We ran r2SCAN on chlorine incorporated on the selenium sublattice adjacent to oxygen incorporated on the selenium sublattice in 2H-WSe2 [P63/mmc] (2H, expt. lattice constants, q = 0, Cs defect symmetry) and found that its mean distance from O to 3 W neighbours (for the defect's O, 72-site cell, one k-point) is 2.052 Å, its mean distance from Cl to 2 W neighbours (for the defect's Cl, 72-site cell, one k-point) is 2.503 Å and its net spin moment is 1 μB.